{"formula": "WTa2Mo6", "sg": "P-31m, No. 162", "xc": "DFT (r2SCAN)", "density of states within about 0.2 eV of the Fermi level [states/eV per atom]": 0.450}
{"formula": "VRuCo2", "sg": "P4/mmm, No. 123", "xc": "SOGGA", "elastic constant C13 [GPa]": 214.3, "elastic constant C33 [GPa]": 445.1, "elastic constant C44 [GPa]": 218.2, "Poisson's ratio (Hill average)": 0.272, "longitudinal speed of sound in a polycrystal [km/s]": 7.120, "transverse speed of sound in a polycrystal [km/s]": 3.985}
{"formula": "MgCu2GeTeSe3", "sg": "Cm, No. 8", "xc": "DFT (r2SCAN)", "lattice constant a [Å]": 8.263, "lattice constant b [Å]": 8.238, "lattice constant c [Å]": 6.949, "density [g/cm³]": 5.094, "mean distance to the nearest neighbour [Å]": 2.453, "β of the conventional cell [°]": 125.8}
{"formula": "GeSi2", "sg": "I41/amd, No. 141", "case": "(001) in-plane biaxial strain of +2.4%, no out-of-plane cell relaxation", "xc": "DFT (LDA)", "energy relative to the unstrained cell [meV/atom]": 14.52, "mean in-plane stress, positive in tension [GPa]": 4.514}
{"formula": "Pt3Ag", "sg": "P-6m2", "xc": "r²SCAN+rVV10", "density of states within about 0.2 eV of the Fermi level [states/eV per atom]": 0.999, "mean Fermi velocity [10⁵ m/s]": 4.660}
{"formula": "Ti2ZnN", "sg": "P63/mmc, No. 194", "case": "biaxial ε∥ = +2%, (0001) plane", "xc": "AM05", "density of states within about 0.2 eV of the Fermi level [states/eV per atom]": 0.476, "energy relative to the unstrained cell [meV/atom]": 10.05, "mean in-plane stress, positive in tension [GPa]": 6.594}
{"formula": "Ba2AuP", "sg": "Fm-3m, No. 225", "xc": "DFT (PBEsol)", "remark": "without LO-TO splitting", "highest zone-center phonon frequency [cm-1]": 147}
{"formula": "Er2O2S", "sg": "P-3m1, No. 164", "xc": "hybrid DFT (HSE06)", "largest spin moment on one atom [μB]": 2.970}